First-principles data

## Ge$_{3}$Si$_{5}$ (P1), neutral silicon vacancy (site 2 of 5), 32-atom cell, Ge-rich
vdW-DF-cx results
remark: doubtful: it includes the strain energy of another functional's geometry
defect formation enthalpy ΔH$_{f}$: 2.8 eV

## In2Al3As5 (Cm), neutral In vacancy (site 2 of 2), 30-atom cell, from the pure elements
PBE+D3 results
remark: doubtful: it includes the strain energy of another functional's geometry
defect formation enthalpy ΔH$_{f}$: 2.6 eV

## Mo2S3Te (P3m1), neutral S vacancy (site 1 of 3), 24-atom cell, from the pure elements
rVV10 results
defect formation enthalpy ΔH$_{f}$: 3.2 eV

## Ba$_{2}$HfO$_{6}$Zr (P4/mmm), neutral oxygen vacancy (next to 2 Zr), 30-atom cell, from the pure elements
SevenNet-l3i5 (machine-learned potential) results
defect formation enthalpy ΔH$_{f}$: 6.4 eV

## Al$_{2}$As$_{3}$Ga$_{4}$P$_{3}$ (P3m1), neutral phosphorus on the aluminum site (next to 4 P), 36-atom cell, from the pure elements
r2SCAN meta-GGA results
defect formation enthalpy ΔH$_{f}$: 3.4 eV

## wolframite indium tantalate (P2/c), neutral copper interstitial, 24-atom cell, from the pure elements
r2SCAN meta-GGA results
defect formation enthalpy ΔH$_{f}$: 4.3 eV

## BrI$_{3}$Pb$_{2}$ (P3m1), neutral lead vacancy (next to 3 Br and 3 I), 24-atom cell, from the pure elements
SevenNet-l3i5+D3(BJ) (machine-learned potential) results
defect formation enthalpy ΔH$_{f}$: 2.7 eV

## Ir$_{2}$O$_{8}$TiW (Immm), neutral hydrogen interstitial, 24-atom cell, from the pure elements
r2SCAN meta-GGA results
defect formation enthalpy ΔH$_{f}$: 0.1 eV

## rutile rhodium dioxide, neutral boron interstitial, 24-atom cell, O-rich
SevenNet-l3i5 (machine-learned potential) results
defect formation enthalpy ΔH$_{f}$: -3.3 eV

## Hf$_{2}$N$_{5}$TiZr$_{2}$ (R3m), neutral hydrogen interstitial, 40-atom cell, from the pure elements
DFT (PBEsol) results
defect formation enthalpy ΔH$_{f}$: 1.4 eV

## Ag$_{6}$SbSn (Pmm2), neutral antimony on the silver site (site 3 of 4), 32-atom cell, from the pure elements
DFT (PBE) results
defect formation enthalpy ΔH$_{f}$: 0.9 eV

## Co$_{3}$IrSi$_{4}$ (R3), neutral silicon on the cobalt site, 32-atom cell, from the pure elements
rSCAN results
remark: doubtful: it includes the strain energy of another functional's geometry
defect formation enthalpy ΔH$_{f}$: 3.8 eV

## LuScSbBi (R3m), neutral Lu vacancy, 28-atom cell, from the pure elements
DFT (PBE) results
remark: doubtful
defect formation enthalpy ΔH$_{f}$: 3.3 eV

## AsIn$_{3}$PSb (Pm), neutral indium on the arsenic site (site 1 of 2), 24-atom cell, from the pure elements
DFT (PBE) results
remark: doubtful
defect formation enthalpy ΔH$_{f}$: 1.5 eV

## HgNa$_{4}$P$_{2}$ (R-3m), neutral phosphorus interstitial, 28-atom cell, from the pure elements
MACE-MPA-0 (machine-learned potential) results
defect formation enthalpy ΔH$_{f}$: 1.0 eV

## α-Ga$_{4}$GeO$_{8}$, neutral oxygen vacancy (next to 4 Ga), 26-atom cell, from the pure elements
SevenNet-l3i5 (machine-learned potential) results
defect formation enthalpy ΔH$_{f}$: 4.6 eV

## Ni2MnSi (Fm-3m), neutral Si vacancy, 32-atom cell, from the pure elements
PET-OMat-S (machine-learned potential) results
defect formation enthalpy ΔH$_{f}$: 2.6 eV

## Ba$_{2}$Hg$_{3}$O$_{14}$Pd$_{7}$ (C2/m), neutral boron interstitial, 26-atom cell, from the pure elements
MACE-MPA-0 (machine-learned potential) results
defect formation enthalpy ΔH$_{f}$: -2.1 eV

## CsBrF4 (Immm), neutral Br vacancy (site 1 of 2), 24-atom cell, from the pure elements
SevenNet-l3i5 (machine-learned potential) results
defect formation enthalpy ΔH$_{f}$: 4.9 eV

## fcc ruthenium, neutral nitrogen interstitial, 27-atom cell, from the pure elements
PET-OMat-S (machine-learned potential) results
defect formation enthalpy ΔH$_{f}$: 0.5 eV

## In2Ge2O7 (Fd-3m), neutral O vacancy (4-fold site), 44-atom cell, from the pure elements
DFT (PBEsol) results
defect formation enthalpy ΔH$_{f}$: 4.1 eV

## AlBMo MAB phase, neutral aluminum on the boron site, 30-atom cell, from the pure elements
r2SCAN meta-GGA results
defect formation enthalpy ΔH$_{f}$: 2.7 eV

## CN$_{3}$Zr$_{4}$ (C2/m), neutral zirconium vacancy (next to 2 C and 4 N), 32-atom cell, from the pure elements
DFT-LDA results
remark: doubtful: it includes the strain energy of another functional's geometry
defect formation enthalpy ΔH$_{f}$: 6.6 eV

## Co$_{3}$NiSi$_{8}$ (Pm-3m), neutral nickel on the cobalt site, 24-atom cell, from the pure elements
DFT (PBE) results
defect formation enthalpy ΔH$_{f}$: 0.2 eV